Calculated properties

crystal & space group & case & observed & method & electron affinity χ [eV] \\
\hline
orthorhombic BeTe3Zn2(100) surface & Imm2 & 8.4 Å thick film & - & PBEsol+D3 & 3.06 \\
orthorhombic CdHg2S3(100) surface & Imm2 & 10.4 Å thick film & - & MS-B86bl & 4.52 \\
triclinic niobium oxydibromide (NbOBr2) & P-1 & 2D sheet, number of layers: 1 & - & HSE12s & 4.65 \\
orthorhombic Fr2Ni3S4(110) surface & Fmmm & 5.1 Å thick film & - & HSE & 2.72 \\
hexagonal BaSiZn(11-20) surface & P6_3/mmc & 8.6 Å thick film & - & HSE & 2.74 \\
monoclinic AlGa2P2Sb(010) surface & Cm & 8.0 Å thick film & - & SCAN & 4.11 \\
monoclinic HgSSeZn(010) surface & Pm & 6.0 Å thick film & - & vdW-DF2 & 4.74 \\
trigonal KRhSe2(10-10) surface & P-3m1 & 9.9 Å thick film & - & WC & 3.63 \\
Fr2Se & - & (110)-oriented slab, roughly 15 Å in thickness, outermost Fr sites occupied by K & - & r²SCAN & 2.20 \\
orthorhombic Ga3N2P(100) surface & Imm2 & 6.8 Å thick film & - & HSE & 3.49 \\
monoclinic GaInSe3(010) surface & Cc & 11.9 Å thick film & - & HSE & 4.32 \\
In4P3Sb & R3m & (11-20) surface, 10.7 Å film & - & GGA-PBEsol & 4.14 \\
tolovkite (IrSbS) & P213 & (001) surface, 12.1 Å film & - & TASK & 4.12 \\
ZnGaAsS & R3m & (11-20) surface, 5.9 Å film & - & SG4 & 4.22 \\
HfO2 & P42/nmc & (100) surface, 5.3 Å film & HfO2 (phase not stated): electron affinity 2.5 eV & PBE0@PBE & 1.28 \\
monoclinic AsGaIn2P2(010) surface & Cm & 8.2 Å thick film & - & r2SCAN+D3(BJ)-ATM & 3.83 \\